Computed values

DFT-HSE06 run on TaTiV3W (R3m) finished: volume = 15.2 Å3/atom
r2SCAN+SOC run on Ti2Rh3Cu (P-3m1, No. 164) (remark: doubtful: it includes the strain energy of another functional's geometry) finished: formation energy per atom = -0.73 eV atom⁻¹